{"formula": "AlB2-type YB2", "sg": "P6/mmm", "xc": "r2SCAN", "energy width ΔE of the hyperbolic window [eV]": 0.00, "interband ε_2 averaged over 800–2500 nm": 1.2}
{"formula": "Ca2Pd2Cu", "sg": "Immm", "xc": "r2SCAN", "energy width ΔE of the hyperbolic window [eV]": 0.00, "interband ε_2 averaged over 800–2500 nm": 23}
{"formula": "Zr2Ta2Rh", "sg": "I4/mmm", "xc": "r2SCAN", "energy width ΔE of the hyperbolic window [eV]": 0.00, "interband ε_2 averaged over 800–2500 nm": 54}
{"formula": "TiCu2Zn3", "sg": "P63/mmc", "xc": "r2SCAN", "energy width ΔE of the hyperbolic window [eV]": 0.00, "interband ε_2 averaged over 800–2500 nm": 40}
{"formula": "Sr3Zn4", "sg": "Immm", "xc": "r2SCAN", "energy width ΔE of the hyperbolic window [eV]": 0.00, "interband ε_2 averaged over 800–2500 nm": 31}
{"formula": "Sr2IrPd3Sb4", "sg": "P-4m2", "xc": "r2SCAN", "energy width ΔE of the hyperbolic window [eV]": 0.13, "interband ε_2 averaged over 800–2500 nm": 33}
{"formula": "YScTe2", "sg": "P-3m1", "xc": "r²SCAN+rVV10", "energy width ΔE of the hyperbolic window [eV]": 0.00, "interband ε_2 averaged over 800–2500 nm": 18}
{"formula": "Sc11Cu4Al9", "sg": "Cmmm", "xc": "r2SCAN", "energy width ΔE of the hyperbolic window [eV]": 0.00, "interband ε_2 averaged over 800–2500 nm": 35}
{"formula": "La3Ni7Ru2", "sg": "R-3m", "xc": "r2SCAN", "energy width ΔE of the hyperbolic window [eV]": 0.00, "interband ε_2 averaged over 800–2500 nm": 60}
{"formula": "La6As3SeS2", "sg": "C2/m", "xc": "r²SCAN+rVV10", "energy width ΔE of the hyperbolic window [eV]": 0.00, "interband ε_2 averaged over 800–2500 nm": 0.70}
{"formula": "VMn4Ga3", "sg": "P4/mmm", "xc": "r2SCAN", "energy width ΔE of the hyperbolic window [eV]": 0.00, "interband ε_2 averaged over 800–2500 nm": 29}
{"formula": "Sc4RhZn2Al", "sg": "R-3m", "xc": "r2SCAN", "energy width ΔE of the hyperbolic window [eV]": 0.00, "interband ε_2 averaged over 800–2500 nm": 32}
{"formula": "Mg3Pd4Al7", "sg": "C2/m", "xc": "r2SCAN", "energy width ΔE of the hyperbolic window [eV]": 0.00, "interband ε_2 averaged over 800–2500 nm": 58}
{"formula": "Mg2Pd2Ga", "sg": "C2/c", "xc": "r2SCAN", "energy width ΔE of the hyperbolic window [eV]": 0.00, "interband ε_2 averaged over 800–2500 nm": 45}
{"formula": "Mg8PtAg2", "sg": "C2/m", "xc": "r2SCAN", "energy width ΔE of the hyperbolic window [eV]": 0.00, "interband ε_2 averaged over 800–2500 nm": 40}
{"formula": "Ti2PdPt", "sg": "Cmmm", "xc": "r2SCAN", "energy width ΔE of the hyperbolic window [eV]": 0.00, "interband ε_2 averaged over 800–2500 nm": 36}
{"formula": "Hf2TiAg", "sg": "P4/mmm", "xc": "r2SCAN", "energy width ΔE of the hyperbolic window [eV]": 0.00, "interband ε_2 averaged over 800–2500 nm": 38}
{"formula": "SrMg9Al3", "sg": "C2/m", "xc": "r2SCAN", "energy width ΔE of the hyperbolic window [eV]": 0.00, "interband ε_2 averaged over 800–2500 nm": 72}
{"formula": "Ga3Al8", "sg": "C2/m", "xc": "r2SCAN", "energy width ΔE of the hyperbolic window [eV]": 0.00, "interband ε_2 averaged over 800–2500 nm": 65}
{"formula": "HfTi2As2", "sg": "P4/mbm", "xc": "r2SCAN", "energy width ΔE of the hyperbolic window [eV]": 0.00, "interband ε_2 averaged over 800–2500 nm": 39}
{"formula": "Sr2YPd9", "sg": "R-3m", "xc": "r2SCAN", "energy width ΔE of the hyperbolic window [eV]": 0.00, "interband ε_2 averaged over 800–2500 nm": 37}
{"formula": "ZrPdZn", "sg": "Immm", "xc": "r2SCAN", "energy width ΔE of the hyperbolic window [eV]": 0.00, "interband ε_2 averaged over 800–2500 nm": 34}
{"formula": "Pd3Ge", "sg": "Immm", "xc": "r2SCAN", "energy width ΔE of the hyperbolic window [eV]": 0.00, "interband ε_2 averaged over 800–2500 nm": 26}
{"formula": "Sc6AsP2Se3", "sg": "C2/m", "xc": "r2SCAN", "energy width ΔE of the hyperbolic window [eV]": 0.11, "interband ε_2 averaged over 800–2500 nm": 5.5}